Computed values

Q: What does r2SCAN meta-GGA give for SnSi3 in No. 164 (+1.5% axial strain in the [0001] direction)?
A: The total energy per atom referenced to zero strain is 2.832 meV atom⁻¹ and the axial stress under uniaxial loading (tensile positive) is 2.570 GPa.